First-principles data

| Crystal | Case | Functional | Remark | Isotropic 29Si hyperfine parameter at the most spin-polarized atom in charge state -1 [MHz] |
|---|---|---|---|---|
| C dangling bond (backed by three Si, a C adatom over a second-layer C) with N in place of the C near the interface of SiO2 on the polar faces of 4H-SiC | depth 0.4 Å from interface 1 into amorphous SiO$_2$, 4H-SiC Si face (0001) | HSE | one site in one model; this method missed its lab check | -532.5 |